First-principles data

Compound; Space group; Functional; Result; measured
trigonal Se; P3121; r²SCAN+D3(BJ); "ρ_calc 4.856 g/cm³; ⟨dNN⟩ 2.384 Å; c-axis length 5.022 Å; min. NN distance for Se 2.384 Å"; density = 4.82 g/cm³ (298 K), a = 4.366, c = 4.959 Å (grey hexagonal)
Cd4S3Se; No. 156; DFT (PBEsol); "ρ_calc 5.059 g/cm³; ⟨dNN⟩ 2.538 Å; length of lattice vector a 4.170 Å; c-axis length 13.62 Å; average nearest-neighbor distance at the 4-coordinate Cd site 2.554 Å"; -
AlNbO2Se2; No. 65; DFT (PBEsol); "ρ_calc 5.627 g/cm³; ⟨dNN⟩ 2.119 Å; length of lattice vector a 6.154 Å; unit-cell parameter b 8.728 Å; c-axis length 3.405 Å; average nearest-neighbor distance at the 4-coordinate Nb site 2.083 Å"; -
SrLa; No. 221; DFT (PBEsol); "ρ_calc 4.482 g/cm³; ⟨dNN⟩ 3.792 Å; length of lattice vector a 4.378 Å; min. NN distance for La 3.792 Å"; -
SrSnF4; No. 4; DFT (PBE); "ρ_calc 4.712 g/cm³; length of lattice vector a 4.013 Å; unit-cell parameter b 6.377 Å; c-axis length 7.777 Å; angle β between the conventional lattice vectors a and c 91.17 deg; average nearest-neighbor distance at the 6-coordinate Sr site 2.543 Å"; -
Sr2NbTiO6; P4/mmm; DFT (PBE); "ρ_calc 5.322 g/cm³; ⟨dNN⟩ 2.149 Å; length of lattice vector a 4.007 Å; c-axis length 8.006 Å; average nearest-neighbor distance at the 6-coordinate Nb site 2.006 Å"; -
BaCuIrAs2; No. 119; DFT (PBE); "ρ_calc 8.229 g/cm³; ⟨dNN⟩ 2.675 Å; length of lattice vector a 4.218 Å; average nearest-neighbor distance at the 4-coordinate Ir site 2.475 Å"; -
Mg5S4Se; No. 119; r2SCAN meta-GGA; "ρ_calc 2.347 g/cm³; ⟨dNN⟩ 2.463 Å; length of lattice vector a 4.041 Å; c-axis length 28.49 Å; average nearest-neighbor distance at the 4-coordinate Mg site 2.473 Å"; -